Q: What does r2SCANh give for a neutral missing Se atom in Li7BiSe2 (Ibam, #72) (Se-rich)?
A: The energy of formation is 4.9 eV.